Calculated properties

crystal & symmetry & method & result \\
\hline
Y3Ni2B2N3 & I4/mmm, No. 139 & r2SCAN & crystallographic density D_x 6.18 g/cm^3; energy relative to the most stable decomposition products -4 meV per atom; cohesive energy per atom 6.21 eV/atom; N(E_F) 0.26 per eV per atom \\
WC-type tantalum arsenide & - & r²SCAN+rVV10 & computed band gap E_g 0.00 eV \\